| Crystal | Symmetry | Functional | avg. distance from Sb to its 12 NNs [Å] |
|---|---|---|---|
| CaIn4Sb2 | C2/m | DFT (PBEsol) | 3.367 |